Computed values

Crystal; Space group; Case; Functional; Result; observed
YbSnWO₆; P4mm, tetragonal; pressure: 3 GPa; DFT-PBEsol; "lattice constant a 3.844 Å; lattice constant c 7.964 Å; density 8.065 g/cm³; mean distance to the nearest neighbour 1.971 Å; shortest distance from W to its first shell of neighbours 1.850 Å; longest distance from W to its first shell of neighbours 1.924 Å"; -
InGa₂AlSe₆; R3, rhombohedral; (0001) biaxial strain, ε = +1.6%; DFT-PBEsol; "lattice constant a 6.665 Å; lattice constant c 17.50 Å; density 5.587 g/cm³; mean distance to the nearest neighbour 2.562 Å; shortest distance from Se to its first shell of neighbours 2.541 Å; longest distance from Se to its first shell of neighbours 2.855 Å"; -
24R-SiC; R3m; +1% biaxial strain in the (0001) plane; DFT-PBEsol; "lattice constant a 3.112 Å; lattice constant c 60.32 Å; density 3.159 g/cm³; mean distance to the nearest neighbour 1.892 Å; shortest distance from Si to its first shell of neighbours 1.891 Å; longest distance from Si to its first shell of neighbours 1.902 Å"; "unstrained SiC (21R, R3m): a = 3.073, c = 52.78 Å (300 K); unstrained SiC (4-layer polytype, P63mc): density = 3.2 g/cm³ (ceramic, sintered, mixed 4H/6H, powder with 1.69 wt% O)"
Ge₂BiSbTe₅; R3m, rhombohedral; -; rev-vdW-DF2; "lattice constant a 4.262 Å; lattice constant c 53.66 Å; density 6.574 g/cm³; mean distance to the nearest neighbour 2.975 Å"; -